Si(110), with one H on each top Si atom, recoil ejection of H from the surface, kick 50° from the outward normal at a random open azimuth to the H atom, which has 1 H-Si bond to the surface and is outermost, 1.25 nm² cell at 0 K, one trajectory after a recoil of 4.133 eV by r2SCAN molecular dynamics => increase in potential energy at t = 3.42 fs 1.41 eV, increase in potential energy at t = 10.81 fs 3.19 eV, increase in potential energy at t = 30.18 fs 3.49 eV, increase in potential energy at t = 50.49 fs 3.50 eV, increase in potential energy at t = 79.04 fs 3.50 eV
hydroxylated monoclinic HfO2(-111), with 2.3 terminal OH and 2.3 bridging OH per nm², then modified (OH replaced by F: 3.1 per nm²), recoil ejection of HfF from the surface, kick along the outward normal to the group HfF as a whole, which has 5 Hf-O and 1 Hf-F bonds to the surface and whose Hf lies 1.85 Å below the highest atom, 1.31 nm² cell at 0 K, one trajectory after a recoil of 22.6 eV by r2SCAN molecular dynamics (remark: may be off, as the trajectory didn't conserve energy well) => increase in potential energy at t = 113.8 fs 12.83 eV, increase in potential energy at t = 148.3 fs 14.59 eV, increase in potential energy at t = 179.8 fs 14.71 eV, increase in potential energy at t = 214.3 fs 15.79 eV, increase in potential energy at t = 256.3 fs 16.52 eV